A slab cut parallel to the (110) plane of GaP (about 10 Å thick, with antimony in place of the outermost phosphorus) was studied in GGA-PBE, where its work function φ equals 4.02 eV.

The (010) face of ordered Hf$_{0.5}$Ti$_{0.5}$Si (Pmc2$_{1}$, No. 26) (5.1 Å slab) was studied in GGA-PBEsol, where its work function φ equals 4.18 eV.

Within GGA-PBE, the (10$\bar{1}$0) face of Ti$_{3}$CN$_{2}$ (P$\bar{3}$m1, No. 164) (7.9 Å slab) is found to have a work function φ of 3.89 eV.

The (010) face of Sn$_{8}$AuPd (C222, No. 21) (5.8 Å slab) was studied in GGA-PBEsol, where its work function φ equals 4.17 eV.

Within GGA-PBE, the (010) face of PtIrGeSi (Pmc2$_{1}$, No. 26) (18.2 Å slab) is found to have a work function φ of 4.87 eV.

S substituting for Cl in a sheet of YCl (25% S) was studied in GGA-PBE (remark: doubtful), where its work function φ equals 4.02 eV.

Within GGA-PBE, a neutral S vacancy in a sheet of ZrS2 (36-atom cell) is found to have a work function φ of 5.16 eV.

The (110) surface of Si2SnGe (P4/mmm) (13.6 Å film) was studied in GGA-PBEsol, where its work function φ equals 4.37 eV.

The (010) surface of In2Ga3P2As3 (Imm2) (6.1 Å film) was studied in GGA-PBEsol, where its work function φ equals 4.90 eV.

Within r2SCAN+rVV10, a slab cut parallel to the (11$\bar{2}$0) plane of Y$_{2}$C (about 7 Å thick, with lutetium in place of the outermost yttrium) is found to have a work function φ of 3.03 eV.

The (100) face of BiAu$_{3}$ (Pmmn, No. 59) (9.1 Å slab) was studied in GGA-PBE, where its work function φ equals 4.61 eV.

Within LDA, the (001) face of MnP-type PtGe (Pnma, No. 62) (9.3 Å slab) is found to have a work function φ of 4.84 eV.

The (100) face of NbTiGe$_{2}$Si$_{2}$ (C2, No. 5) (8.5 Å slab) was studied in GGA-PBEsol, where its work function φ equals 4.29 eV.

The (11$\bar{2}$0) face of AlTi (P$\bar{6}$m2, No. 187) (5.7 Å slab) was studied in GGA-PBEsol, where its work function φ equals 3.51 eV.

A (110) film of LaCu2In (about 7 Å thick, with Au for the outermost In) was studied in r²SCAN, where its work function φ equals 3.02 eV.

The (0001) face of NbGe$_{2}$ (P6$_{2}$22, No. 180) (9.1 Å slab) was studied in PBE+rVV10L, where its work function φ equals 4.29 eV.

Within r²SCAN, a lanthanum dopant on a tantalum site in a sheet of WTaS$_{4}$ (substitution level 1/6) is found to have a work function φ of 5.96 eV.

The (10-11) surface of GeSb2Te4 (R-3m) (7.3 Å film) was studied in GGA-PBE, where its work function φ equals 4.08 eV.

The (10-10) surface of Ta2NbC3 (P-3m1) (5.4 Å film) was studied in GGA-PBE, where its work function φ equals 4.35 eV.

Within GGA-PBEsol, the (110) face of NiPdFeMn (P4mm, No. 99) (7.6 Å slab) is found to have a work function φ of 4.53 eV.

The (001) face of delta′-Ti$_{2}$N (4.4 Å slab) was studied in r²SCAN, where its work function φ equals 3.27 eV.

The (11$\bar{2}$0) face of AlAgAu (R3m, No. 160) (4.4 Å slab) was studied in r2SCAN+rVV10, where its work function φ equals 4.72 eV.

Within GGA-PBEsol, a slab cut parallel to the (100) plane of Al$_{2}$Cd (parent-cubic {110} orientation, thickness of about 7 Å, with replacement of the outermost cadmium by zinc) is found to have a work function φ of 4.23 eV.

The (110) face of Al$_{2}$CoMn (P4/mmm, No. 123) (5.9 Å slab) was studied in r²SCAN (remark: doubtful), where its work function φ equals 4.72 eV.

The (001) face of C11b WSi$_{2}$ (11.7 Å slab) was studied in GGA-PBEsol, where its work function φ equals 4.52 eV. In the lab, WSi2 (I4/mmm) shows a work function of 4.62 eV.

Within GGA-PBE, the (110) face of ordered Ba$_{0.5}$Sr$_{0.5}$Si$_{2}$ (C222$_{1}$, No. 20) (20.0 Å slab) is found to have a work function φ of 3.44 eV.

Within GGA-PBEsol, a slab cut parallel to the (0001) plane of Co (with a thickness of about 12 Å) is found to have a work function φ of 5.09 eV.

The (11-20) surface of TiCuAl (P3m1) (4.2 Å film) was studied in LDA, where its work function φ equals 3.91 eV.

The (100) surface of PtAl2 (I4/mcm) (12.2 Å film) was studied in r²SCAN, where its work function φ equals 4.09 eV.

A slab cut parallel to the (001) plane of Cu$_{5}$Au (parent-cubic {111} orientation, thickness of about 13 Å, with replacement of the outermost copper by zinc) was studied in LDA, where its work function φ equals 4.66 eV.

A nanosheet of TaCrSe$_{4}$ (Pmn2$_{1}$, No. 31) (layer count 2) was studied in rev-vdW-DF2, where its work function φ equals 5.31 eV.

Within GGA-PBE, the (010) surface of Sc2Pt3Si2 (Pbam) (8.7 Å film) is found to have a work function φ of 3.74 eV.